Q: What does r²SCAN+rVV10 give for individual Ir atom on a free-standing 1H-WSe2 monolayer in which O occupies one Se site of the upper Se plane (at its most stable site)?
A: The shortest Ir–Se distance d_min is 2.40 angstrom.